According to ωB97M-V//ωB97X-D3(BJ), gaseous Co(CO)(NMe3) (name: carbonyl(trimethylamine)cobalt) (remark: not checked against measurements) has an adiabatic ionization potential of 5.49 eV. At the ωB97M-V//ωB97X-D3(BJ) level, gaseous Se(hmds) (name: (bis(trimethylsilyl)amido)selenium) (remark: not checked against measurements; a ground state's spin is unsure) shows an adiabatic ionization potential of 7.43 eV. At the ωB97M-V//ωB97X-D3(BJ) level, gaseous TeH(NEt2) (name: (diethylamido)hydridotellurium) (remark: not checked against measurements; the ion is at best metastable) shows an adiabatic ionization potential of 7.31 eV. At the ωB97M-V//ωB97X-D3(BJ) level, gaseous BMePh (name: methyl(phenyl)boron) (remark: not checked against measurements) shows an adiabatic ionization potential of 5.59 eV.